Computed values

r²SCAN predicts that Mg3ZnCd2Cl6 (C2/m) (remark: doubtful: it relaxed to a cell whose proportions differ from the given one's by over 8%) has a formation energy of -1.40 eV/atom. r²SCAN gives GeLa3S2 (P-3m1) a formation energy of -1.96 eV/atom.